Calculated properties

BaSrScTaO6 (F-43m) by DFT-PBEsol => θD from the mean sound velocity 532.7 K
Y2SiGeO7 (#8) by MACE-MPA-0+D3(BJ) (machine-learned potential) => θD from the mean sound velocity 473.4 K